First-principles data

Calculations on the initial uptake of (1-ethyl-1,4-cyclohexadiene)(ethylbenzene)ruthenium with no inhibitor on clean Ru(0001) versus NH2/NH3-terminated AlN(0001) (3:1 ratio, all topmost Al atoms capped) (precursor pressure of 10 Pa) with transition-state theory on rev-vdW-DF2//r2SCAN+rVV10 (no better than guessing on published processes) (remark: this method missed its lab check on sticking probabilities; first steps on ideal surfaces, not a film's selectivity; this approach missed its lab check on selectivity; uptake on AlN is rough; uptake on Ru(0001) may be too high) yield a log10 of the uptake rate ratio of Ru(0001) to AlN at 150 °C of 25.7, a log10 of the uptake rate ratio of Ru(0001) to AlN at 250 °C of 22.3 and a log10 of the uptake rate ratio of Ru(0001) to AlN at 350 °C of 19.9.